Computed values

compound & functional & compression modulus [GPa] \\
\hline
β-LiGaO₂ & r²SCAN & 95 \\